{"formula": "β-SiC", "case": "point defect Ge_Si, with the pure elements as reservoirs", "xc": "r2SCAN with HSE06 band edges", "remark": "not checked against measurements", "formation energy with Fermi level in mid gap [eV]": 1.40, "most stable charge with Fermi level in mid gap [e]": 0.00}
{"formula": "glassy MgSiO₃", "case": "one H2 molecule, at one cell's lowest site, centred 2.36 Å from the nearest atom of the undisturbed glass, closest contact H to O 2.32 Å", "xc": "r2SCAN on r2SCAN+rVV10 geometries", "remark": "not checked against measurements; a learned potential made the glass", "solution energy (from the free gas, negative if bound) [eV]": 0.13}